HSE06 predicts that tetragonal gold(I) iodide (P4/nmm) has a computed band gap of 0.97 eV. HSE06 predicts that BiZn2AlTe2 (P3m1) has a computed band gap of 1.21 eV. r²SCAN gives orthorhombic CdZnSbAs (P2_12_12_1) a density of 6.44 g/cm³, an energy above competing phases of 45 meV/atom and a cohesive energy of 2.11 eV/atom. AMSET without the carriers' screening of phonons (r2SCAN's bands fitted to HSE06's, with spin-orbit coupling) gives orthorhombic BaZrTe3 (Pnma) (temperature: 600, bands: hse06, carriers: electrons, doping: 19) a mobility of electrons at 600 K by AMSET of 35 cm²/(V s), a mobility of electrons at 600 K by AMSET along the second-best axis of 31 cm²/(V s), a share of polar phonons in the pure crystal's scattering of electrons at 600 K of 98 %, a rate at which polar phonons scatter electrons in the pure crystal at 600 K of 166.7 per ps, a mobility with 10¹⁹ electrons per cm³ at 600 K by AMSET of 35 cm²/(V s) and a conductivity with 10¹⁹ electrons per cm³ at 600 K by AMSET of 60 S/cm.